## CuTi<sub>5</sub> (Cmmm, no. 65), Pt incorporated on the Cu sublattice, 1 in 6
optB88-vdW results
DOS within ~0.4 eV of E<sub>F</sub>: 1.504 states/eV per atom

## CrIrSiV (F-43m, no. 216), In incorporated on the Si sublattice, 25% In
LDA results
DOS within ~0.4 eV of E<sub>F</sub>: 0.707 states/eV per atom